Relaxed structures from a DFT study of these cases:
- N on Ge's site with added H near the interface of pseudomorphic Si0.5Ge0.5 on Si(001)
- N on Ge's site near the interface of pseudomorphic Si0.5Ge0.5 on Si(001)

They can include metastable forms and reference structures, such as a clean host or a free molecule. Learned potentials proposed many of the starting structures, and made any amorphous part.

A periodic cell (Ge59HNSi180, charge -1, net moment 1 μB), relaxed in r2SCAN:
241
Lattice="12.174 0 0 0 12.174 0 0 0 33.1968" pbc="T T T"
Ge 7.909 0.599 0.699
Si 11.589 1.823 0.688
Si 3.044 3.029 0.739
Si 6.673 4.267 0.681
Ge 10.343 5.474 0.682
Ge 1.831 6.675 0.724
Si 5.465 7.966 0.694
Ge 9.118 9.163 0.71
Ge 0.624 10.317 0.709
Si 4.266 11.577 0.731
Ge 0.025 0.027 2.121
Si 3.654 1.214 2.114
Ge 7.252 2.455 2.116
Ge 10.995 3.632 2.114
Si 2.413 4.824 2.119
Ge 6.073 6.111 2.058
Ge 9.782 7.319 2.141
Si 1.224 8.503 2.128
Si 4.891 9.766 2.096
Si 8.483 10.963 2.129
Si 1.867 0.624 3.517
Si 5.446 1.792 3.519
Ge 9.124 3.046 3.532
Si 0.627 4.264 3.529
Ge 4.228 5.484 3.503
Ge 7.893 6.73 3.533
Si 11.635 7.884 3.524
Ge 3.054 9.159 3.505
Si 6.682 10.362 3.505
Ge 10.316 11.562 3.513
Ge 1.225 2.433 4.948
Ge 4.863 3.623 4.936
Si 0.026 6.073 4.897
Si 3.644 7.32 4.897
Si 7.277 8.566 4.895
Ge 10.993 9.707 4.906
Si 2.474 11.014 4.9
Si 6.082 12.166 4.895
Ge 9.72 1.213 4.998
Ge 8.495 4.878 4.973
Si 7.839 0.615 6.327
Ge 1.853 6.672 6.313
Ge 5.461 7.921 6.292
Ge 9.114 9.096 6.309
Ge 0.653 10.429 6.319
Si 4.276 11.592 6.279
Si 11.574 1.821 6.374
Si 3.047 3.057 6.36
Si 6.675 4.228 6.352
Ge 10.395 5.484 6.351
Ge 3.67 1.212 7.734
Si 7.245 2.416 7.706
Si 10.99 3.63 7.726
Si 2.481 4.855 7.736
Ge 6.068 6.066 7.744
Si 9.718 7.297 7.746
Ge 1.211 8.544 7.726
Ge 4.851 9.784 7.727
Ge 8.544 10.985 7.718
Si 0.011 0.037 7.773
Si 1.831 0.617 9.135
Ge 9.106 3.017 9.052
Ge 0.651 4.25 9.129
Si 7.907 6.714 9.094
Si 10.379 11.545 9.122
Si 5.478 1.873 9.157
Si 4.252 5.442 9.163
Ge 11.532 7.929 9.154
Ge 3.027 9.15 9.203
Ge 6.707 10.381 9.173
Ge 9.766 1.192 10.511
Si 1.272 2.408 10.526
Ge 8.514 4.898 10.463
Si 0.005 6.089 10.506
Si 2.401 11.016 10.545
Ge 6.133 0.089 10.599
Si 4.839 3.645 10.568
Ge 3.632 7.244 10.606
Ge 7.312 8.491 10.574
Si 10.914 9.762 10.552
Ge 11.566 1.999 11.904
Ge 10.428 5.285 11.857
Ge 0.562 10.433 11.947
Si 7.997 0.639 12.007
Si 3.018 3.055 11.958
Ge 6.715 4.218 11.951
Si 1.755 6.62 11.964
Si 5.478 7.868 11.972
Si 9.144 9.13 11.969
Ge 4.226 11.622 11.956
Si 12.145 0.127 13.336
Ge 9.704 7.19 13.285
Ge 1.179 8.5 13.324
Ge 4.885 9.727 13.334
Si 8.593 10.969 13.343
Si 3.719 1.301 13.359
Si 7.586 2.5 13.398
H 10.873 3.867 13.375
Si 2.182 4.77 13.387
Ge 5.986 6.036 13.415
N 10.964 3.61 14.377
Ge 1.855 0.649 14.722
Ge 5.625 1.885 14.747
Si 10.391 11.584 14.74
Si 4.072 5.402 14.767
Si 7.888 6.63 14.761
Ge 11.498 7.912 14.775
Ge 3.043 9.071 14.772
Ge 6.75 10.382 14.751
Si 9.373 3.13 14.939
Si 0.365 4.162 14.915
Si 6.103 0.016 16.174
Ge 9.74 1.178 16.219
Si 4.861 3.672 16.159
Si 8.507 4.887 16.213
Ge 12.169 6.09 16.234
Si 3.634 7.237 16.175
Ge 7.324 8.481 16.16
Si 10.944 9.779 16.153
Ge 2.435 10.957 16.172
Ge 1.231 2.428 16.253
Si 6.67 4.278 17.543
Si 5.453 7.883 17.533
Si 4.29 11.576 17.544
Si 7.882 0.591 17.584
Si 11.568 1.789 17.63
Si 3.097 3.046 17.582
Si 10.308 5.493 17.603
Si 1.847 6.702 17.593
Si 9.153 9.146 17.552
Si 0.58 10.345 17.552
Si 3.67 1.208 18.93
Si 7.287 2.445 18.91
Si 10.942 3.649 18.936
Si 2.451 4.866 18.936
Si 6.08 6.091 18.925
Si 9.739 7.329 18.942
Si 1.214 8.532 18.925
Si 4.868 9.729 18.893
Si 8.512 10.945 18.931
Si 0 12.143 18.961
Si 1.838 0.599 20.29
Si 5.483 1.827 20.293
Si 9.114 3.042 20.285
Si 0.609 4.257 20.281
Si 4.265 5.482 20.298
Si 7.905 6.709 20.285
Si 11.57 7.916 20.295
Si 3.045 9.143 20.275
Si 6.685 10.329 20.279
Si 10.335 11.553 20.301
Si 9.728 1.216 21.646
Si 1.217 2.431 21.641
Si 8.516 4.875 21.641
Si 0.004 6.084 21.646
Si 3.65 7.314 21.643
Si 6.089 12.165 21.641
Si 4.871 3.652 21.653
Si 7.295 8.52 21.656
Si 10.953 9.734 21.66
Si 2.444 10.956 21.654
Si 7.909 0.601 23.008
Si 11.561 1.826 23
Si 3.04 3.044 23.005
Si 6.697 4.263 23.009
Si 10.346 5.477 23.001
Si 1.826 6.7 23.005
Si 5.471 7.914 23.013
Si 9.125 9.125 23.014
Si 0.609 10.351 23.009
Si 4.266 11.566 23.01
Si 12.171 0.003 24.366
Si 3.652 1.22 24.365
Si 7.304 2.432 24.364
Si 10.955 3.652 24.362
Si 2.434 4.872 24.364
Si 6.084 6.087 24.37
Si 9.737 7.299 24.369
Si 1.214 8.523 24.368
Si 4.869 9.741 24.371
Si 8.521 10.953 24.371
Si 1.825 0.615 25.723
Si 5.478 1.828 25.724
Si 9.131 3.04 25.724
Si 0.606 4.266 25.723
Si 4.258 5.476 25.727
Si 7.912 6.692 25.729
Si 11.562 7.915 25.728
Si 3.041 9.133 25.725
Si 6.695 10.346 25.73
Si 10.347 11.566 25.728
Si 6.085 0.001 27.084
Si 9.739 1.218 27.089
Si 1.218 2.442 27.083
Si 4.871 3.651 27.087
Si 8.521 4.864 27.088
Si 12.172 6.09 27.088
Si 3.648 7.304 27.082
Si 7.304 8.519 27.088
Si 10.954 9.741 27.09
Si 2.433 10.961 27.081
Si 7.908 0.61 28.445
Si 11.569 1.83 28.445
Si 3.044 3.048 28.445
Si 6.696 4.256 28.449
Si 10.346 5.477 28.447
Si 1.825 6.701 28.447
Si 5.474 7.907 28.44
Si 9.126 9.133 28.45
Si 0.611 10.354 28.442
Si 4.258 11.568 28.442
Si 0.011 0.006 29.805
Si 3.649 1.219 29.803
Si 7.299 2.429 29.813
Si 10.96 3.652 29.808
Si 2.439 4.876 29.806
Si 6.081 6.083 29.804
Si 9.731 7.303 29.806
Si 1.218 8.532 29.803
Si 4.867 9.736 29.793
Si 8.518 10.963 29.808
Si 1.836 0.609 31.177
Si 5.465 1.829 31.172
Si 9.132 3.039 31.165
Si 0.619 4.257 31.164
Si 4.26 5.481 31.176
Si 7.9 6.696 31.165
Si 11.561 7.92 31.153
Si 3.048 9.135 31.163
Si 6.684 10.35 31.158
Si 10.355 11.575 31.155
Si 9.768 1.223 32.526
Si 1.236 2.438 32.54
Si 4.847 3.65 32.543
Si 8.487 4.856 32.513
Si 0.004 6.093 32.495
Si 3.667 7.32 32.527
Si 7.28 8.525 32.518
Si 10.956 9.748 32.503
Si 2.471 10.96 32.534
Si 6.057 12.167 32.52

A periodic cell (Ge59HNSi180), relaxed in r2SCAN:
241
Lattice="12.174 0 0 0 12.174 0 0 0 33.1968" pbc="T T T"
Ge 7.9 0.616 0.706
Si 11.582 1.84 0.689
Si 3.039 3.043 0.744
Si 6.669 4.287 0.695
Ge 10.337 5.493 0.688
Ge 1.826 6.691 0.735
Si 5.457 7.982 0.709
Ge 9.105 9.183 0.724
Ge 0.615 10.332 0.712
Si 4.258 11.59 0.74
Ge 0.016 0.046 2.123
Si 3.647 1.232 2.125
Ge 7.242 2.472 2.129
Ge 10.988 3.65 2.117
Si 2.408 4.838 2.128
Ge 6.07 6.133 2.08
Si 1.213 8.523 2.137
Si 4.879 9.785 2.115
Si 8.465 10.988 2.147
Ge 9.777 7.341 2.151
Si 1.852 0.651 3.522
Si 5.433 1.817 3.538
Ge 9.117 3.072 3.538
Si 0.616 4.288 3.536
Ge 4.22 5.5 3.519
Si 11.624 7.913 3.539
Ge 3.035 9.184 3.521
Si 6.659 10.401 3.533
Ge 10.306 11.593 3.519
Ge 7.891 6.769 3.556
Si 6.053 0.032 4.938
Si 0.014 6.096 4.905
Si 3.622 7.337 4.904
Si 7.276 8.615 4.921
Ge 10.983 9.747 4.919
Si 2.455 11.05 4.914
Ge 9.712 1.244 5.008
Ge 1.21 2.46 4.958
Ge 4.851 3.642 4.964
Ge 8.485 4.904 4.981
Si 7.837 0.654 6.348
Ge 1.832 6.691 6.333
Ge 5.44 7.955 6.28
Ge 9.114 9.169 6.346
Ge 0.635 10.482 6.339
Si 4.227 11.645 6.322
Si 11.561 1.858 6.391
Si 3.019 3.086 6.385
Si 6.674 4.252 6.371
Ge 10.38 5.518 6.361
Si 7.251 2.445 7.739
Si 10.976 3.667 7.744
Ge 6.036 6.103 7.727
Si 9.702 7.339 7.745
Ge 1.207 8.588 7.717
Ge 4.832 9.814 7.716
Si 12.168 0.092 7.812
Ge 3.603 1.265 7.807
Si 2.449 4.873 7.772
Ge 8.556 11.065 7.783
Ge 9.114 3.067 9.102
Si 7.865 6.774 9.065
Ge 11.518 8.006 9.131
Si 5.468 1.893 9.162
Ge 0.605 4.283 9.185
Si 4.239 5.47 9.165
Ge 3.018 9.185 9.198
Ge 6.683 10.409 9.159
Si 10.393 11.665 9.22
Si 1.746 0.691 9.252
Ge 8.438 4.964 10.431
Si 0.022 6.188 10.487
Ge 6.1 0.092 10.586
Si 4.844 3.665 10.555
Ge 3.63 7.277 10.598
Ge 7.285 8.532 10.562
Si 10.903 9.813 10.56
Si 2.391 11.035 10.559
Ge 9.766 1.322 10.679
Si 1.182 2.507 10.707
Ge 10.295 5.666 11.751
Si 9.104 9.222 11.943
Ge 0.578 10.387 11.947
Si 7.933 0.637 12.016
Si 3.066 3.061 11.973
Ge 6.7 4.234 11.954
Si 1.774 6.632 11.965
Si 5.475 7.881 11.969
Ge 4.221 11.613 11.964
Ge 11.562 1.942 12.313
H 10.651 4.443 12.57
Ge 9.643 7.368 13.323
Ge 1.192 8.482 13.343
Ge 4.886 9.722 13.341
Si 3.726 1.281 13.368
Si 7.543 2.485 13.371
Si 2.244 4.772 13.359
Ge 5.989 6.048 13.407
Si 8.572 10.998 13.36
Si 0.027 12.137 13.467
N 11.155 3.1 13.921
Si 9.525 2.993 14.675
Si 0.357 3.969 14.663
Ge 1.913 0.586 14.777
Ge 5.624 1.856 14.757
Si 4.104 5.386 14.769
Si 7.891 6.612 14.757
Ge 11.512 7.879 14.779
Ge 3.061 9.041 14.783
Ge 6.751 10.352 14.762
Si 10.381 11.5 14.79
Si 8.643 4.785 16.047
Ge 12.128 5.917 16.076
Ge 9.761 1.162 16.181
Ge 1.245 2.411 16.215
Si 4.884 3.648 16.151
Si 3.64 7.201 16.173
Ge 7.324 8.446 16.171
Si 10.949 9.709 16.192
Ge 2.471 10.899 16.212
Si 6.115 12.161 16.18
Si 6.769 4.221 17.442
Si 1.807 6.599 17.497
Si 5.458 7.845 17.537
Si 7.908 0.568 17.564
Si 11.586 1.764 17.598
Si 3.111 3.019 17.563
Si 10.326 5.428 17.553
Si 9.152 9.095 17.568
Si 0.59 10.303 17.562
Si 4.318 11.538 17.565
Si 3.678 1.181 18.919
Si 7.312 2.418 18.884
Si 10.957 3.61 18.917
Si 2.456 4.83 18.91
Si 6.137 6.027 18.865
Si 9.754 7.264 18.915
Si 1.207 8.444 18.873
Si 4.887 9.686 18.902
Si 8.527 10.918 18.92
Si 0.011 12.119 18.945
Si 4.299 5.441 20.246
Si 3.041 9.082 20.239
Si 1.846 0.571 20.278
Si 5.498 1.807 20.27
Si 9.129 3.012 20.271
Si 0.62 4.224 20.266
Si 7.924 6.663 20.266
Si 11.577 7.868 20.274
Si 6.703 10.302 20.276
Si 10.348 11.528 20.289
Si 9.738 1.188 21.638
Si 1.225 2.402 21.632
Si 4.88 3.627 21.633
Si 8.529 4.841 21.633
Si 0.016 6.049 21.635
Si 3.677 7.27 21.61
Si 7.316 8.485 21.638
Si 10.964 9.699 21.637
Si 2.444 10.909 21.622
Si 6.098 12.144 21.625
Si 7.915 0.58 22.998
Si 11.568 1.803 22.993
Si 3.049 3.022 22.991
Si 6.702 4.24 22.997
Si 10.357 5.452 22.994
Si 1.847 6.669 22.983
Si 5.485 7.889 22.992
Si 9.139 9.098 23
Si 0.616 10.321 22.992
Si 4.268 11.537 22.983
Si 3.656 1.193 24.347
Si 1.229 8.497 24.35
Si 7.308 2.412 24.357
Si 10.962 3.63 24.358
Si 2.443 4.849 24.355
Si 6.092 6.067 24.359
Si 9.748 7.277 24.361
Si 4.878 9.719 24.352
Si 8.528 10.931 24.358
Si 0.004 12.152 24.354
Si 1.828 0.599 25.713
Si 5.478 1.809 25.713
Si 9.133 3.026 25.719
Si 0.612 4.252 25.717
Si 4.264 5.463 25.719
Si 7.918 6.678 25.721
Si 11.574 7.898 25.718
Si 3.049 9.118 25.713
Si 6.699 10.33 25.718
Si 10.351 11.55 25.719
Si 9.742 1.204 27.084
Si 1.222 2.428 27.078
Si 4.873 3.637 27.079
Si 8.524 4.853 27.084
Si 0.003 6.078 27.085
Si 3.652 7.294 27.076
Si 7.307 8.507 27.081
Si 10.96 9.727 27.082
Si 2.438 10.949 27.073
Si 6.088 12.161 27.076
Si 7.908 0.604 28.441
Si 11.569 1.825 28.442
Si 3.045 3.043 28.442
Si 6.695 4.25 28.446
Si 10.347 5.473 28.445
Si 1.827 6.698 28.445
Si 5.476 7.903 28.437
Si 9.128 9.127 28.445
Si 0.613 10.35 28.438
Si 4.259 11.563 28.438
Si 0.011 0.003 29.804
Si 3.65 1.218 29.803
Si 7.299 2.426 29.812
Si 10.96 3.65 29.808
Si 2.44 4.874 29.806
Si 6.08 6.081 29.804
Si 9.73 7.301 29.807
Si 1.217 8.531 29.805
Si 4.867 9.733 29.793
Si 8.517 10.959 29.807
Si 1.833 0.614 31.177
Si 5.463 1.835 31.176
Si 9.128 3.045 31.166
Si 0.617 4.263 31.166
Si 4.258 5.488 31.18
Si 7.895 6.702 31.169
Si 11.556 7.926 31.157
Si 3.046 9.14 31.166
Si 6.681 10.354 31.161
Si 10.351 11.581 31.156
Si 6.052 0 32.525
Si 9.762 1.231 32.529
Si 1.234 2.446 32.541
Si 8.483 4.864 32.519
Si 0.002 6.102 32.5
Si 3.664 7.329 32.535
Si 7.273 8.532 32.527
Si 10.946 9.758 32.51
Si 2.467 10.968 32.538
Si 4.846 3.66 32.551

A periodic cell (Ge59HNSi180), relaxed in r2SCAN:
241
Lattice="12.174 0 0 0 12.174 0 0 0 33.1968" pbc="T T T"
Ge 7.893 0.591 0.71
Si 11.573 1.814 0.693
Si 3.024 3.014 0.749
Si 6.656 4.261 0.689
Ge 10.328 5.471 0.684
Ge 1.815 6.668 0.731
Si 5.447 7.96 0.705
Ge 9.097 9.162 0.72
Ge 0.61 10.308 0.716
Si 4.251 11.567 0.743
Ge -0.001 0.013 2.13
Si 3.621 1.194 2.133
Ge 7.224 2.445 2.126
Ge 10.969 3.623 2.115
Si 2.385 4.81 2.124
Ge 6.047 6.102 2.07
Ge 9.76 7.314 2.146
Si 1.202 8.492 2.141
Si 4.867 9.754 2.115
Si 8.451 10.957 2.15
Si 1.83 0.596 3.543
Si 5.413 1.782 3.532
Ge 9.099 3.037 3.537
Si 0.596 4.25 3.535
Ge 4.195 5.469 3.512
Ge 7.871 6.724 3.54
Si 11.607 7.877 3.536
Ge 3.028 9.144 3.527
Si 6.647 10.356 3.536
Ge 10.291 11.549 3.527
Si 12.161 6.057 4.902
Si 3.609 7.297 4.913
Si 7.254 8.552 4.917
Ge 10.962 9.694 4.931
Si 2.421 10.98 4.943
Si 6.023 12.163 4.925
Ge 9.685 1.203 5.004
Ge 1.183 2.417 4.957
Ge 4.819 3.609 4.95
Ge 8.462 4.867 4.978
Si 7.803 0.601 6.331
Ge 1.802 6.656 6.325
Ge 5.432 7.895 6.299
Ge 9.092 9.075 6.343
Si 4.205 11.598 6.321
Si 11.535 1.802 6.389
Si 2.994 3.047 6.376
Si 6.64 4.214 6.354
Ge 10.358 5.468 6.363
Ge 0.603 10.386 6.388
Si 7.196 2.397 7.704
Si 10.943 3.611 7.738
Si 2.422 4.846 7.747
Ge 4.803 9.761 7.714
Ge 8.501 10.974 7.729
Si 12.137 0.03 7.81
Ge 3.568 1.223 7.794
Ge 6.036 6.041 7.757
Si 9.691 7.264 7.784
Ge 1.143 8.472 7.8
Ge 9.059 2.985 9.056
Si 7.88 6.678 9.122
Si 10.337 11.517 9.143
Si 1.715 0.66 9.246
Si 5.428 1.854 9.152
Ge 0.592 4.235 9.155
Si 4.195 5.445 9.152
Ge 2.985 9.154 9.2
Ge 6.659 10.34 9.153
Ge 11.47 7.824 9.281
Ge 9.658 1.153 10.525
Si 4.756 3.634 10.527
Ge 8.438 4.83 10.491
Ge 6.049 0.032 10.56
Ge 3.615 7.262 10.591
Ge 7.29 8.473 10.571
Si 10.885 9.738 10.573
Si 2.353 11.013 10.551
Si 1.12 2.484 10.681
Si 12.144 5.952 10.679
Ge 6.6 4.187 11.93
Si 7.882 0.548 11.979
Si 2.991 3.076 11.981
Ge 10.273 5.157 12.039
Si 1.783 6.658 12
Si 5.465 7.87 11.97
Si 9.133 9.076 11.97
Ge 0.522 10.469 11.951
Ge 4.173 11.604 11.956
Ge 11.316 2.011 12.069
N 10.294 3.432 12.941
Si 3.626 1.275 13.349
Si 7.296 2.379 13.323
Ge 1.193 8.555 13.338
Ge 4.879 9.728 13.332
Si 8.567 10.919 13.343
Si 12.084 0.124 13.413
Si 2.489 4.901 13.398
Ge 6.088 6.072 13.4
Ge 9.741 7.192 13.375
H 11.806 3.939 14.151
Si 9.256 3.109 14.357
Ge 1.814 0.655 14.748
Ge 5.474 1.832 14.763
Si 4.271 5.476 14.806
Si 7.925 6.667 14.788
Ge 11.56 7.931 14.805
Ge 3.062 9.092 14.787
Ge 6.734 10.375 14.755
Si 10.344 11.549 14.758
Si 0.821 4.343 14.917
Ge 9.794 1.34 15.995
Si 8.656 4.811 15.998
Si 6.112 0.018 16.171
Si 4.92 3.68 16.169
Si 3.689 7.276 16.195
Ge 7.339 8.504 16.179
Si 10.959 9.782 16.175
Ge 2.456 10.975 16.184
Ge 1.321 2.48 16.26
Ge 0.095 6.131 16.257
Si 6.813 4.254 17.44
Si 7.96 0.675 17.464
Si 11.584 1.855 17.532
Si 10.362 5.462 17.513
Si 3.169 3.066 17.611
Si 1.916 6.741 17.626
Si 5.493 7.907 17.558
Si 9.176 9.153 17.557
Si 0.604 10.363 17.556
Si 4.317 11.584 17.559
Si 0.012 0.027 18.898
Si 3.718 1.221 18.942
Si 7.346 2.456 18.873
Si 10.977 3.664 18.904
Si 2.496 4.883 18.947
Si 6.162 6.065 18.86
Si 9.774 7.301 18.886
Si 1.254 8.563 18.939
Si 4.901 9.747 18.91
Si 8.559 11.012 18.861
Si 6.74 10.379 20.244
Si 1.852 0.625 20.26
Si 5.542 1.842 20.277
Si 9.156 3.055 20.264
Si 0.638 4.27 20.266
Si 4.34 5.482 20.267
Si 7.95 6.707 20.255
Si 11.593 7.911 20.265
Si 3.08 9.164 20.289
Si 10.368 11.586 20.262
Si 6.129 0.011 21.633
Si 9.759 1.23 21.632
Si 1.241 2.444 21.629
Si 4.913 3.66 21.641
Si 8.549 4.881 21.626
Si 0.03 6.092 21.632
Si 3.7 7.315 21.62
Si 7.338 8.541 21.608
Si 10.974 9.746 21.616
Si 2.459 10.984 21.64
Si 7.943 0.615 23.002
Si 11.587 1.835 22.992
Si 3.07 3.054 22.987
Si 6.73 4.273 23.002
Si 10.373 5.485 22.991
Si 1.864 6.702 22.981
Si 5.514 7.935 22.984
Si 9.155 9.138 22.987
Si 0.625 10.357 22.985
Si 4.29 11.588 22.991
Si 1.237 8.527 24.343
Si 4.889 9.753 24.349
Si 0.013 0.005 24.354
Si 3.673 1.232 24.356
Si 7.327 2.442 24.361
Si 10.975 3.658 24.356
Si 2.456 4.877 24.351
Si 6.11 6.103 24.352
Si 9.758 7.31 24.352
Si 8.542 10.959 24.358
Si 1.84 0.618 25.711
Si 5.495 1.836 25.718
Si 9.15 3.047 25.723
Si 0.626 4.271 25.715
Si 4.279 5.487 25.712
Si 7.932 6.702 25.719
Si 11.583 7.919 25.712
Si 3.059 9.139 25.707
Si 6.71 10.354 25.717
Si 10.363 11.569 25.721
Si 6.094 0.004 27.077
Si 9.748 1.219 27.086
Si 1.227 2.442 27.076
Si 4.881 3.659 27.079
Si 8.531 4.871 27.083
Si 0.008 6.093 27.08
Si 3.656 7.31 27.072
Si 7.311 8.524 27.08
Si 10.965 9.741 27.081
Si 2.443 10.963 27.07
Si 7.914 0.611 28.443
Si 11.576 1.83 28.443
Si 3.051 3.05 28.439
Si 6.702 4.26 28.447
Si 10.354 5.48 28.444
Si 1.832 6.704 28.442
Si 5.479 7.91 28.435
Si 9.132 9.134 28.444
Si 0.619 10.355 28.436
Si 4.264 11.568 28.436
Si 0.01 0.003 29.804
Si 3.649 1.218 29.801
Si 7.297 2.428 29.813
Si 10.958 3.651 29.808
Si 2.437 4.874 29.803
Si 6.076 6.082 29.804
Si 9.727 7.303 29.805
Si 1.216 8.531 29.802
Si 4.865 9.735 29.791
Si 8.516 10.96 29.808
Si 1.833 0.605 31.177
Si 5.461 1.825 31.175
Si 9.126 3.036 31.167
Si 0.615 4.254 31.165
Si 4.253 5.477 31.18
Si 7.893 6.695 31.168
Si 11.554 7.919 31.154
Si 3.044 9.132 31.164
Si 6.678 10.347 31.16
Si 10.351 11.572 31.157
Si 9.754 1.216 32.531
Si 1.222 2.43 32.542
Si 8.472 4.852 32.517
Si 12.166 6.089 32.497
Si 3.654 7.314 32.532
Si 7.264 8.52 32.525
Si 10.941 9.744 32.51
Si 2.46 10.953 32.539
Si 6.044 12.16 32.527
Si 4.831 3.641 32.551
